Simulation summary

## LaPd3Ga9 [C2/m]
r2SCAN results
real part of the dielectric constant at a wavelength of 633 nm: -12
imaginary part of the dielectric constant at a wavelength of 633 nm: 29